intermetallic BaAlAuGa2 (space group Imm2) was studied in DFT-r2SCAN, where its density equals 7.362 g/cm³, its mean distance to the nearest neighbour equals 2.790 Å, its lattice constant a equals 4.448 Å, its lattice constant b equals 4.517 Å, its lattice constant c equals 11.24 Å and its mean distance from the Al site to its 4 nearest neighbours equals 2.666 Å.
Within r2SCAN+rVV10, stannous chloride (space group C2/m) is found to have a density of 3.882 g/cm³, a mean distance to the nearest neighbour of 2.735 Å, a lattice constant a of 12.27 Å, a lattice constant b of 4.167 Å, a lattice constant c of 9.521 Å and a β of the conventional cell of 91.62 °. When SnCl2 (Pnma) is measured, the density is 3.95 g/cm³ (given as specific gravity).
Na2Al2SSe3 (space group C2) was studied in DFT-r2SCAN, where its density equals 3.040 g/cm³, its mean distance to the nearest neighbour equals 2.440 Å, its lattice constant a equals 11.35 Å, its lattice constant b equals 6.559 Å, its lattice constant c equals 6.482 Å and its β of the conventional cell equals 123.4 °.
Within DFT-r2SCAN, VTa4MoC6 (space group P-3m1) is found to have a density of 12.25 g/cm³, a mean distance to the nearest neighbour of 2.190 Å, a lattice constant a of 3.118 Å, a lattice constant c of 15.18 Å and a mean distance from the Mo site to its 6 nearest neighbours of 2.204 Å.